Simulation summary

When neutral H in an interstitial position in tetragonal Sn4S5 (space group I4/m, no. 87) (36-atom supercell, S-rich conditions) is calculated with r²SCAN, the formation energy E_f is -0.03 eV.
When a neutral Pd vacancy defect (site 3 of 3) in tetragonal AgPd5 (space group P4/mmm, no. 123) (54-atom supercell, Pd-rich conditions) is calculated with MACE-MPA-0 (machine-learned potential), the formation energy E_f is 1.25 eV.
When a neutral Te antisite on the Cd site (site 4 of 5) in monoclinic ZnCd5S3Te3 (space group Cm, no. 8) (36-atom supercell, referenced to the pure elements) is calculated with PET-OMat-S+D3(BJ) (machine-learned potential), the formation energy E_f is 2.17 eV.
We ran SevenNet-0 (machine-learned potential) on a neutral F vacancy defect in trigonal K2GeF6 (27-atom supercell, referenced to the pure elements) and found that its formation energy E_f is 4.18 eV.
We ran GGA-PBEsol on a neutral Ge antisite on the Co site in rhombohedral CoFe6Ge (space group R-3m, no. 166) (32-atom supercell, referenced to the pure elements) and found that its formation energy E_f is -0.52 eV.
When a neutral N vacancy (site 2 of 4) in Zr2MoN3 (space group C2/m) (36-atom cell, from the pure elements) is calculated with MACE-MPA-0 (machine-learned potential), the formation energy E_f is 1.73 eV.
When a neutral Zn antisite on the Pt site in cubic ZnNiPtHf (space group F-43m, no. 216) (32-atom supercell, referenced to the pure elements) is calculated with MACE-MPA-0 (machine-learned potential), the formation energy E_f is 1.68 eV.
When a neutral Rh antisite on the Pd site in cubic AlCuPdRh (space group F-43m, no. 216) (32-atom supercell, referenced to the pure elements) is calculated with r²SCAN, the formation energy E_f is 0.30 eV.
We ran PET-OMat-S (machine-learned potential) on a neutral Rh antisite on the Ni site in tetragonal Ga2NiRh4Y (space group P4/mmm, no. 123) (32-atom supercell, referenced to the pure elements) and found that its formation energy E_f is 0.56 eV.
When a neutral Hg vacancy defect (site 1 of 3) in monoclinic Hg3Cd2STe4 (space group Cm, no. 8) (30-atom supercell, referenced to the pure elements) is calculated with DFT-LDA (remark: doubtful: it includes the strain energy of another functional's geometry), the formation energy E_f is 1.70 eV.
We ran HSE on a neutral N vacancy defect (site 2 of 5) in orthorhombic ordered Ga0.125Al0.875N (space group Fmm2, no. 42) (64-atom supercell, referenced to the pure elements) and found that its formation energy E_f is 4.76 eV.
When a neutral I vacancy defect (site 4 of 5) in triclinic Hg2AgI5 (space group P1, no. 1) (32-atom supercell, referenced to the pure elements) is calculated with WC (remark: doubtful: it includes the strain energy of another functional's geometry), the formation energy E_f is 1.55 eV.